* Co18Ag20Ge3 (P-3, no. 147), (0001) facet, slab: large: r2SCAN carbon adsorption energy calculated with the r²SCAN functional 4.74 eV, adsorption energy of CH3 calculated with the r²SCAN functional 0.91 eV, E_ads(C) − E_ads(CH3) (r²SCAN) 3.83 eV
* MoGaGe (P3212, no. 153), slab: large: r2SCAN carbon adsorption energy calculated with the r²SCAN functional 2.23 eV
* HfFePt2 (I4/mmm, no. 139), (112) facet, slab: large: r2SCAN carbon adsorption energy calculated with the r²SCAN functional 2.55 eV, oxygen adsorption energy calculated with the r²SCAN functional -1.30 eV, E_ads(C) − E_ads(O) (r2SCAN) 3.85 eV